When PbCdSeTe [No. 160] is calculated with GGA-PBEsol (remark: without LO-TO splitting), the ω_max(Γ) is 131 1/cm.
When MgCdZn2O4 [No. 8] is calculated with MACE-MPA-0 (machine-learned potential) (remark: without LO-TO splitting), the ω_max(Γ) is 523 1/cm.
We ran SevenNet-l3i5+D3(BJ) (machine-learned potential) on Li2TaNbO6 [No. 148] (remark: without LO-TO splitting) and found that its ω_max(Γ) is 876 1/cm.
When Ti3CrN4 [No. 12] is calculated with SevenNet-0 (machine-learned potential) (remark: without LO-TO splitting), the ω_max(Γ) is 545 1/cm.